YCo (P63/mmc), (11-20) surface | r²SCAN | work function Φ 3.72 eV
tetragonal NiPt(112) slab (I41/amd) | r²SCAN | work function Φ 5.15 eV